* Hg2ZrF6 (mercury zirconium fluoride) [R3]: G0W0 with spin-orbit coupling calculated energy band gap 4.5 eV